formula & symmetry & case & theory & remark & result \\
\hline
Ge$_{2}$Hf$_{2}$Nb & P4/mbm & - & MACE-MPA-0 (machine-learned potential) & without LO-TO splitting & maximum zone-center phonon frequency (no LO-TO splitting) 223 cm^-1 \\
MgAuAs & P63/mmc & on the lattice of MgAuP & sX-LDA & - & near-Fermi-level density of states (DOS, window half-width ≈ 0.2 eV) 0.140 states/eV per atom \\